Simulation summary

DFT (r2SCAN) run on S substituting for Al at the Σ5 (210)[001] symmetric tilt grain boundary in L12 Al3Sc, substituting for Al 3.9 Å from the boundary plane, one solute atom per 1.12 nm² (remark: not checked against measurements) finished: bulk-to-segregation-site energy difference for the solute, substitutional in bulk Al3Sc as reference (negative = exothermic segregation) = -0.42 eV